Calculated properties

clean W(110) surface, surface W atom (bonded to 2 H and 10 W; 0.1 Å above the adsorbate-free surface's top heavy atom) beside intact adsorbed H2, coverage 0.88 per nm² / r²SCAN ΔSCF on r²SCAN+rVV10 geometries (remark: its lab check passed, but had no case like this; partly dissociated, with a bond stretched by over 18%; at best metastable, as a reacted form is lower) / core-level W 4f7/2 binding energy (from the Fermi level, calibrated to one measured line) 30.98 eV / core-level W 4f7/2 binding-energy shift (relative to the substrate's own line) -0.41 eV / initial-state part of the W 4f7/2 shift (relative to the substrate's own line) -0.31 eV / final-state (screening) part of the W 4f7/2 shift (relative to the substrate's own line) -0.10 eV